When Cs3FeI2Br3F (Pc) is calculated with r2SCAN+U, the largest atomic moment is 3.72 μB, the magnetisation is 0.00 T and the lead of parallel spins over the best other order is -4 meV per magnetic atom.
When the (11-22) surface of VCr2P3 (P63/mcm) is calculated with r²SCAN, the work function is 4.8 eV.
When GdCu3O3 (gadolinium copper oxide) (P2/c) is calculated with r²SCAN, the largest atomic moment is 6.84 μB, the magnetisation is 0.00 T and the lead of parallel spins over the best other order is -5 meV per magnetic atom.
We ran r²SCAN on the (100) surface of MnGa (Pmma) and found that its work function is 4.5 eV.
We ran r²SCAN on CsCl-type GdAl (Pm-3m) and found that its volume is 24 Å³/atom.
When NaCl-type lanthanum bismuthide is calculated with r²SCAN, the magnetic moment is 0.0 μB/atom.
We ran r2SCAN+rVV10 on NbFeNiAs (niobium iron nickel arsenide) (Pnma) and found that its magnetic moment is 0.0 μB/atom.
We ran PBEsol+DMFT at 600 K with U = 4.6 eV and a fixed double counting, paramagnetic on HfTi7 (Im-3m) (u: 4.6, double counting: fixed, bands: pbesol, kelvin: 600) and found that its paramagnet's gap by DMFT is 0.0 eV, its mass enhancement by DMFT is 1.39, its electronic heat capacity coefficient γ by DMFT, per formula unit is 62.5 mJ/(mol K²), its paramagnet's largest lasting local moment along one axis by DMFT is 0.47 μB and its largest instantaneous local moment along one axis by DMFT is 1.74 μB.